First-principles data

DFT-r2SCAN run on ZnCuYAs₂ (P3m1, No. 156), (101̄2) surface plane, terminated by As over YCu, from the bulk band edges finished: CBM depth below vacuum = 3.67 eV
r²SCAN+U run on O3-type FeNaO₂, (101̄1) surface plane, terminated by half a layer of Na over O, from the bulk band edges finished: CBM depth below vacuum = 2.36 eV
DFT-r2SCAN run on LaSc3(BO3)4 (C2/c), (10-2) surface, ending in half a plane of B4O12 over LaSc3, from the bulk band edges finished: CBM depth below vacuum = 2.59 eV
r²SCAN+rVV10 run on orthorhombic CsPbBr3 (Pnma), (101) surface, ending in Br over Cs, from the bulk band edges finished: CBM depth below vacuum = 3.01 eV
DFT-r2SCAN run on YBO3 (Cmcm), (100) surface, ending in O over B, from the bulk band edges finished: CBM depth below vacuum = 0.60 eV
DFT-r2SCAN run on AgHfO₅P (C2/c, No. 15), (100) surface plane, terminated by O over O and AgHfOP, from the bulk band edges finished: CBM depth below vacuum = 3.13 eV
DFT-HSE06 run on Y₂SiO₇C (P1̄, No. 2), (010) surface plane, terminated by O (out of OC) over C (out of OC) and O, from the bulk band edges finished: CBM depth below vacuum = 1.96 eV
r²SCAN+rVV10 run on MnInAlSe4 (I-4), (001) surface, ending in half a plane of Al over 2 Se, from the bulk band edges finished: CBM depth below vacuum = 5.09 eV
DFT-r2SCAN run on MgBi₄O₈ (P1̄, No. 2), (101̄) surface plane, terminated by Bi over O, from the bulk band edges finished: CBM depth below vacuum = 3.36 eV
DFT-HSE06 run on Ge3O4 (Pbam), (110) surface, ending in Ge over O, from the bulk band edges finished: CBM depth below vacuum = 3.18 eV
DFT-r2SCAN run on Ga4As3P (P-43m), (210) surface, ending in half a plane of As over 2 Ga, from the bulk band edges finished: CBM depth below vacuum = 3.70 eV
DFT-HSE06 run on Gd2Si2O7 (Pnma), (100) surface, ending in 2 O over Si, from the bulk band edges finished: CBM depth below vacuum = 2.12 eV
DFT-r2SCAN run on Y₂Ba₃O₆ (I4/mmm, No. 139), (103) surface plane, terminated by Ba over 2 O, from the bulk band edges finished: CBM depth below vacuum = 0.16 eV
DFT-HSE06 run on NbRhCa₂O₆ (P2₁/c, No. 14), (001) surface plane, terminated by Ca₂O₂ over 2 O, from the bulk band edges finished: CBM depth below vacuum = 1.58 eV
DFT-HSE06 run on Sr₂BaO₃ (P3̄m1, No. 164), (101̄1) surface plane, terminated by half a layer of Ba over O, from the bulk band edges finished: CBM depth below vacuum = -0.21 eV
DFT-r2SCAN run on YWN3 (C2/c), (11-1) surface, ending in W over YN, from the bulk band edges finished: CBM depth below vacuum = 0.93 eV
DFT-HSE06 run on Sn₂PdRuNb₂ (I4̄2d, No. 122), (110) surface plane, terminated by Sn2PdRuNb2 over Sn2PdRuNb2, from the bulk band edges finished: CBM depth below vacuum = 3.71 eV
DFT-HSE06 run on IrNa₂K₂O₄ (P2₁/c, No. 14), (102̄) surface plane, terminated by K over Na, from the bulk band edges finished: CBM depth below vacuum = 0.96 eV
DFT-HSE06 run on BiMnO₅As (P1̄, No. 2), (001) surface plane, terminated by O over As, from the bulk band edges finished: CBM depth below vacuum = 3.75 eV
DFT-r2SCAN run on BaB₁₂H₁₂ (P31c, No. 159), (112̄0) surface plane, terminated by half a layer of H over half a layer of H, half a layer of H, B, BH, B, half a layer of H and B, from the bulk band edges finished: CBM depth below vacuum = 1.70 eV
DFT-r2SCAN run on ternary skutterudite Rh₂Ge₃Se₃ (R3̄, No. 148), (101̄1) surface plane, terminated by half a layer of Ge₂Se₂ over GeSe₂, Ge, 4 Rh, Ge, GeSe₂, Ge₂Se₂ and GeSe₂, from the bulk band edges finished: CBM depth below vacuum = 4.30 eV
DFT-HSE06 run on SrMnO3 (C2221), (110) surface, ending in Sr over O, from the bulk band edges finished: CBM depth below vacuum = 2.22 eV
DFT-r2SCAN run on ZrPbO₃ (I4/mcm, No. 140), (110) surface plane, terminated by Pb₂O₂ over O, from the bulk band edges finished: CBM depth below vacuum = 2.18 eV
r²SCAN+U run on BaFe2(SeO3)4 (P2/c), (001) surface, ending in O (out of SeO) over half a plane of Ba, Se (out of SeO) and O, from the bulk band edges finished: CBM depth below vacuum = 4.05 eV